{"compound": "Sn₂BiAsSe₅", "space_group": "No. 36", "method": "PET-OMAD-S (machine-learned potential)", "remark": "without LO-TO splitting", "highest Γ-point phonon frequency [cm⁻¹]": 194}
{"compound": "Ta₂MoO₈", "space_group": "No. 35", "system": "+2.4% biaxial strain in (100), no Poisson relaxation", "method": "r²SCAN", "remark": "doubtful", "average electron effective mass [m_e]": 3.34}
{"compound": "carbonyl sulfide", "space_group": "No. 160", "system": "+2% isotropic strain within the (101̄0) plane", "method": "HSE06+D3", "remark": "doubtful", "directional harmonic mean hole mass ⟨1/mh*⟩⁻¹ [m_e]": 4.123}
{"compound": "HfSn₂PtS₈", "space_group": "No. 156", "method": "HSE", "computed minimum direct band gap [eV]": 2.346, "median optical transition energy [eV]": 5.595}
{"compound": "Li2HgSiSe4", "space_group": "Pmn21", "method": "r²SCAN", "ΔHf [eV/atom]": -0.85}
{"compound": "IrCo₃Ni₃", "space_group": "No. 160", "method": "SevenNet-0 (machine-learned potential)", "single-crystal elastic constant C44 [GPa]": 61.91, "ν_VRH": 0.366, "longitudinal wave speed cL in a polycrystal [km s⁻¹]": 5.600, "polycrystalline transverse sound velocity [km s⁻¹]": 2.574, "ΘD (elastic) [K]": 380.0}
{"compound": "Pb₂HgSSe₂", "space_group": "No. 36", "method": "LDA", "cell volume per atom [Å³/atom]": 26.1}
{"compound": "Cr₄Zn₂CAs", "space_group": "No. 164", "method": "TM", "N(E) within ~0.2 eV of EF [states/eV per atom]": 0.895, "spin polarisation of the electronic states near the Fermi level [%]": 7.65, "highest spin moment of any atom [Bohr magnetons]": 0.550}
{"compound": "V₆RhGa", "space_group": "No. 200", "method": "PET-OMAD-S (machine-learned potential)", "lowest q = 0 optical phonon frequency ν_opt (minus sign if imaginary) [cm⁻¹]": 136.9}
{"compound": "Zr₃TiTa₂Ge₄", "space_group": "No. 38", "method": "HSE", "computed bandgap energy [eV]": 0.00}
{"compound": "LaLiCdAs₂", "space_group": "No. 156", "system": "-0.75% isotropic strain within the (0001) plane", "method": "GGA-PBEsol", "directional harmonic mean hole mass ⟨1/mh*⟩⁻¹ [m_e]": 0.232, "E_strained − E_unstrained [meV per atom]": 1.018, "average of the two in-plane principal stresses (tension taken as positive) [GPa]": -0.907}
{"compound": "1T-niobium disulfide", "space_group": "No. 164", "system": "[112̄0] axis strained uniaxially by -1%", "method": "r2SCAN+D3(BJ)", "N(E) within ~0.2 eV of EF [states/eV per atom]": 0.578, "Fermi-surface average of vF [10⁵ m/s]": 4.644, "E_strained − E_unstrained [meV per atom]": 0.918, "uniaxial stress (+ tensile, − compressive) [GPa]": -1.510}
{"compound": "Sn8Si7C", "space_group": "R3m", "method": "MACE-MPA-0 (machine-learned potential)", "cell volume per atom [Å³/atom]": 25.9}
{"compound": "Sc₄AsSe₃", "space_group": "No. 65", "method": "r²SCAN", "maximum first-shell bond length around selenium [Å]": 2.825}
{"compound": "Li₂GeTe₃", "space_group": "No. 8", "system": "Imm2-ordered", "method": "r²SCAN", "cell volume per atom [Å³/atom]": 30.4}
{"compound": "Mn₂CoIn", "space_group": "No. 216", "system": "+1.2% isotropic strain within the (001) plane", "method": "GGA-PBEsol", "remark": "doubtful", "cell volume per atom [Å³/atom]": 13.4}
{"compound": "TaRu₃", "space_group": "No. 139", "method": "MACE-MPA-0 (machine-learned potential)", "bulk modulus K [GPa]": 261}
{"compound": "LaNiO₆I", "space_group": "No. 149", "method": "r²SCAN", "single-crystal elastic constant C44 [GPa]": 59.28, "highest spin moment of any atom [Bohr magnetons]": 1.675, "ν_VRH": 0.329, "longitudinal wave speed cL in a polycrystal [km s⁻¹]": 5.949, "polycrystalline transverse sound velocity [km s⁻¹]": 3.004, "ΘD (elastic) [K]": 421.8}
{"compound": "TiZr₃SSe₇", "space_group": "No. 156", "system": "+3.6% biaxial strain in (0001), no Poisson relaxation", "method": "r2SCAN+D3(BJ)", "average of the two in-plane principal stresses (tension taken as positive) [GPa]": 4.567}
{"compound": "CsNbCl6", "space_group": "F-43m", "method": "GGA-PBEsol", "lowest q = 0 optical phonon frequency ν_opt (minus sign if imaginary) [cm⁻¹]": 32.38, "mean clamped-ion dielectric constant": 3.007, "directionally averaged long-wavelength refractive index": 1.734, "birefringence Δn (ne − no)": 0.000}
{"compound": "YFeCd5", "space_group": "P4/mmm", "system": "-0.8% biaxial strain in the (110) plane", "method": "GGA-PBEsol", "remark": "not the ground state", "a [Å]": 4.630, "cell length c [Å]": 6.951, "ρ [g/cm3]": 7.879, "mean nearest-neighbor separation [Å]": 2.822, "minimum first-shell distance around Cd [Å]": 2.710, "maximum first-shell bond length around cadmium [Å]": 3.301}
{"compound": "In₂Al₄N₃As₃", "space_group": "No. 156", "method": "WC", "N(E) within ~0.4 eV of EF [states/eV per atom]": 0.095}
{"compound": "MgB₂Se₄", "space_group": "No. 87", "method": "SevenNet-l3i5 (machine-learned potential)", "lowest q = 0 optical phonon frequency ν_opt (minus sign if imaginary) [cm⁻¹]": 57.72}
{"compound": "FeMnAl₂", "space_group": "No. 123", "method": "SevenNet-0 (machine-learned potential)", "isotropic shear modulus μ (Hill approximation) [GPa]": 67.78, "Young's modulus (Voigt–Reuss–Hill average) [GPa]": 176.6, "single-crystal elastic constant C11 [GPa]": 198.8, "single-crystal elastic constant C12 [GPa]": 119.3, "single-crystal elastic constant C13 [GPa]": 131.9, "single-crystal elastic constant C33 [GPa]": 176.2}
{"compound": "Al4NbGa3", "space_group": "I4/mmm", "method": "PET-OMat-S (machine-learned potential)", "cell volume per atom [Å³/atom]": 17.2}
{"compound": "CoPt₇", "space_group": "No. 225", "method": "TM", "N(E) within ~0.2 eV of EF [states/eV per atom]": 1.242, "spin polarisation of the electronic states near the Fermi level [%]": -8.08, "highest spin moment of any atom [Bohr magnetons]": 2.231}
{"compound": "NaBa₂PtO₆", "space_group": "No. 123", "method": "GGA-PBEsol", "cell volume per atom [Å³/atom]": 14.0}
{"compound": "tantalum disulfide", "space_group": "No. 166", "system": "at 6 GPa", "method": "r2SCAN+D3(BJ)", "reflectance R at λ = 589 nm [%]": 42.94, "index of refraction at 589 nm": 1.702, "k at 589 nm": 2.152, "index of refraction at 193 nm": 2.678, "k at 193 nm": 1.979}
{"compound": "In3Al3Se2Te4", "space_group": "Cm", "system": "+1% biaxial strain in the (001) plane", "method": "HSE06+D3", "cell volume per atom [Å³/atom]": 32.9}
{"compound": "V₄AlSn", "space_group": "No. 97", "method": "r2SCAN+SOC", "N(E) within ~0.2 eV of EF [states/eV per atom]": 0.872}
{"compound": "Mg4Zr3TiO12", "space_group": "P4/mmm", "system": "at 2 GPa", "method": "r²SCAN", "a [Å]": 4.019, "cell length c [Å]": 15.99, "ρ [g/cm3]": 3.926, "mean nearest-neighbor separation [Å]": 2.120, "average Mg-site bond length (12 nearest neighbors) [Å]": 2.842}
{"compound": "V₅Se₂", "space_group": "No. 139", "system": "applied [100]–[001] shear of +4.5%", "method": "HSE12", "computed bandgap energy [eV]": 0.00}